crystal	case	method	remark	result
amorphous Si3N4 with 4.3 NH2 and 4.3 NH per nm²	tricarbonyl(1,3-cyclohexadiene)ruthenium adsorbed on a full inhibitor layer of acetylacetone (enol) (bound by Hacac + NH2* → C5H7O2* + NH3; 3.4 per nm²), less one molecule per cell,, 1.16 nm² cell	transition-state theory on HSE06-D3(BJ)//r²SCAN+rVV10	not checked against measurements; one patch of a glass that a learned potential made; the slab has a lower form; with estimated vibrations	Arrhenius activation energy E_a,des for desorption of the intact molecule, T = 250 °C 0.65 eV; log10 of the first-order rate constant for molecular desorption in s⁻¹ at 150 °C 10.3; log10 of the first-order rate constant for molecular desorption in s⁻¹ at 250 °C 11.8; log10 of the first-order rate constant for molecular desorption in s⁻¹ at 350 °C 12.8
a-InGaZnO4 (low density, 4.75 g/cc)	24 In atoms, defect-free, melt-quenched sample 6	r²SCAN with semicore states	such values missed their lab check, which had only other elements; a learned potential made the glass	mean absolute ¹¹⁵In quadrupolar coupling constant C_Q over all sites 240 MHz; mean abs(C_Q) of ¹¹⁵In (3 sites, In–O CN = 4) 230 MHz; mean abs(C_Q) of ¹¹⁵In (16 sites, In–O CN = 5) 237 MHz; mean abs(C_Q) of ¹¹⁵In (5 sites, In–O CN = 6) 255 MHz